At the HSE06 level, CaGeSe2 (Pnma) shows a computed minimum direct band gap of 1.65 eV and a computed energy gap including spin-orbit interaction of 1.61 eV. At the HSEsol level, sphalerite zinc telluride shows a computed minimum direct band gap of 2.23 eV, a ρ_calc of 5.73 g/cm³ and an energy relative to the most stable decomposition products of -383 meV/atom. Experiment gives ZnTe (F-43m) a band gap of 2.2 eV (approximate) and a density of 5.54 g/cm³ (286 K). According to r²SCANh, pyrite-type zinc diselenide has a computed minimum direct band gap of 1.98 eV, a ρ_calc of 5.94 g/cm³ and an energy relative to the most stable decomposition products of 133 meV/atom. According to HSE06, Ba1 O5 Pd1 Pr2 (P4/mbm) (remark: 4f levels left out) has a computed minimum direct band gap of 4.21 eV. At the HSE06 level, Cd2 K2 O3 (P21/c) shows a computed minimum direct band gap of 1.93 eV and a computed energy gap including spin-orbit interaction of 1.93 eV. According to HSE06, Lu2 O5 Zr1 (Cmcm) has a computed minimum direct band gap of 5.95 eV, a computed energy gap including spin-orbit interaction of 5.76 eV, a ρ_calc of 7.22 g/cm³ and an energy relative to the most stable decomposition products of 19 meV/atom. According to HSE06, Ge5 Li4 O12 (P-1) has a computed minimum direct band gap of 5.14 eV. According to HSE06, Al1 B1 Cu2 Te4 (I-4) has a computed minimum direct band gap of 2.14 eV.